Simulation summary

transition-state theory on r2SCAN+rVV10 predicts that the reaction Mo(CO)6 → MoC6O6(NH2)* (in which the surface's Si-N bond parts, with what it took from the surface in brackets) at a full inhibitor layer of benzenethiol (bound by PhSH + NH2* → C6H5S* + NH3; 3.4 per nm²), less one molecule per cell, on a-Si3N4 slab terminated by NH2 (4.3 nm⁻²) and NH (4.3 nm⁻²) (1.16 nm² cell, gas at 10 Pa) (remark: not checked against measurements; its edge-sharing tetrahedra may be unusually reactive; one patch of a glass that a learned potential made; the slab has a lower form; with estimated vibrations) has a log10 of the pre-exponential factor for the reaction from the adsorbed state in s⁻¹ at 250 °C of 12.2 and a log k (base 10, k in s⁻¹) for the surface reaction from the adsorbed state at 250 °C of -2.8.

transition-state theory on r2SCAN+rVV10 predicts that the reaction Ru(tmm)(CO)3 → Ru(tmm)(CO)2* + CO (Ru(tmm)(CO)3 = tricarbonyl(trimethylenemethane)ruthenium) on methylated amorphous SiO2 with 2.8 Si-CH3/nm² and 1.4 OH/nm² (model of SiOCH) (1.45 nm² cell, gas at 10 Pa) (remark: this method missed its lab check on sticking probabilities; one patch of a glass that a learned potential made; the slab may have a lower form; with estimated vibrations) has a log10 of the pre-exponential factor for the reaction from the adsorbed state in s⁻¹ at 250 °C of 13.0 and a log k (base 10, k in s⁻¹) for the surface reaction from the adsorbed state at 250 °C of -4.3.